| crystal | symmetry | case | method | remark | result |
|---|---|---|---|---|---|
| AlN | - | O–Ti defect pair (ON–TiAl), charge -1, spin 3/2, about C1 symmetry, nucleus: Al with 4 N at 1.81 to 1.90 Å, 3.2 Å from the atom with the most spin | hybrid DFT (HSE06) | - | quadrupole coupling constant C_Q(²⁷Al) -5.18 MHz; electric field gradient asymmetry parameter 0.41; spin density integrated over the atom's Voronoi cell 0.013 electrons; s contribution to the site's PAW-sphere spin magnetisation 0.004 electrons; p-projected spin magnetization within the atom's PAW sphere 0.005 electrons; d contribution to the site's PAW-sphere spin magnetisation 0.001 electrons |
| AlRh | No. 221 | vacancy-mediated Sc diffusion, at a Rh lattice site with a paired Rh vacancy, rich limits bounded by the pure elements or by spontaneously forming vacancies, no competing compounds included | optB86b-vdW on r2SCAN geometries | the same calculation in r2SCAN missed its lab check; may not be converged with the cell's size; an upper bound; diffusion in real samples may be far faster | activation energy of diffusion with equilibrium vacancies, Rh-rich 5.03 eV; activation energy of diffusion with equilibrium vacancies, Al-rich 3.30 eV |
| the first intermediate in the aqueous cleavage of the Sn-N bond of SnF3-NHSn(OH)3 (a cluster model of the oxidised surface of a nitride of Sn) by HF2⁻ | - | 3 further explicit waters, etchant at 1 mol/L, a path on which the metal first binds the new group; at this point: with the bond whole and a new group other than water on the metal | B3LYP-D4/C-PCM | - | internuclear distance of the scissile Sn–N bond to the leaving group 2.185 angstrom; tin–oxygen distance in the new bond 2.057 angstrom; angle between the newly formed bond and the leaving-group bond 93 degrees |
| Cl interstitial defect in amorphous InGaZnO4 | - | at a site where it rests at charge -1 as a chloride ion, with Cl bonded to Zn at 2.63 Å, In at 2.69 Å, Zn at 2.81 Å, In at 2.96 Å, Fermi level at the conduction band minimum, against ½Cl2 | HSE06 (relaxed in HSE06) | a learned potential made the glass; not checked against measurements; one site in one model | energy of formation for charge state -1 -0.82 eV |
| GaN | - | In–Mn defect pair (InGa–MnGa), charge +2, spin 1, about C1 symmetry, nucleus: In with 4 N at 2.08 to 2.18 Å, part of the defect, 3.25 Å from the atom with the most spin | r2SCAN on HSE06 geometries | - | e²Qq/h of ¹¹⁵In 207 MHz; spin density integrated over the atom's Voronoi cell 0.009 electrons |
| amorphous indium-zinc oxide (2:1 In:Zn) | - | Zn atom (bonded to 4 O; 2.95 Å from the defect) at interstitial H (charge +1; as a hydroxyl; nearest metals Zn at 2.4 Å, Zn at 2.5 Å, Zn at 2.5 Å, In at 2.8 Å and Zn at 2.9 Å) | DFT (r2SCAN) | not checked against measurements; a learned potential made the glass; without the cell's charged background, about 0.2 eV higher per unit of positive charge; with the core hole its sign may differ | ΔE_B(Zn 1s, initial state) with respect to the pristine-film Zn average -0.14 eV; initial-state contribution to the Zn 1s binding energy shift, referenced to the same atom with no defect present 0.08 eV |
| bare Ru(0001) | - | C atom (in C2H6N; bonded to 3 H and N; one of 2 alike) of reacted Ta(NMe2)5 (split into C8H24N4Ta (on Ru) and C2H6N (on Ru)), coverage 0.99 per nm² | RPBE ΔSCF on r2SCAN+rVV10 geometries | not checked against measurements; other products may be lower | C 1s XPS chemical shift vs. C bonded to 3 H and N in gas-phase Ta[N(CH3)2]5 (adsorbate-free surface work function added) -0.41 eV |
| Al2Pt | No. 225 | suspended (110)-oriented film, 2.29 nm in thickness,, conduction along [1-10] at 300 K, 11 atomic planes thick | DFT (r2SCAN) | not checked against measurements | ballistic conductance per unit width G/W 20.8 G₀/nm; G_ballistic/A 0.701 ×10¹⁵ S/m²; ballistic G/A as a fraction of the bulk value 0.787; conductivity normalised by its bulk value at the same constant τ 0.611 |
| SiH2I* → SiH2* + I* on the Si-terminated Mo5Si3(110) surface | - | - | rev-vdW-DF2 | not checked against measurements | energy of reaction with all species adsorbed separately -0.45 eV |
| BP | F-43m | Be on B's site at the coherent twin boundary on (111), a rotation twin, charge -1 | r2SCAN (VASP) | - | net atomic charge of Be from Bader analysis, site nearest the fault plane 1.5 e; minimum Be–P separation for the site nearest the fault plane 2.038 angstrom; off-site shift Δr(Be) at the site closest to the fault 0.00 angstrom; Bader charge of Be far from the fault 1.5 e; shortest Be–P bond length far from the fault 2.037 angstrom; off-center displacement of Be far from the fault 0.00 angstrom |
| single Cu adatom on the Ta(110) surface whose outermost layer is one-quarter Mg | - | - | transition-state theory on PBEsol with r2SCAN+rVV10's prefactor | not checked against measurements; the added element's arrangement is assumed; the prefactor is assumed, and may be tenfold off | exchange rate per path with a surface atom at 25 °C 1.2e-05 s⁻¹; exchange rate per path with a surface atom at 100 °C 0.036 s⁻¹; exchange rate per path with a surface atom at 250 °C 350 s⁻¹; exchange rate per path with a surface atom at 400 °C 55000 s⁻¹ |
| hexagonal La2O3 | No. 164 | Cr substituting for La (CrLa), net spin moment: 5 μB for charge -2, 4 μB for charge -3 | DD-r2SCAN | one charge is never the lowest (negative U); the spin is unsure; it has rearranged away from the named sites | ΔQ in the one-dimensional configuration coordinate diagram (-2/-3) 6.68 amu^½ Å; max. atomic displacement, -2/-3 0.56 angstrom |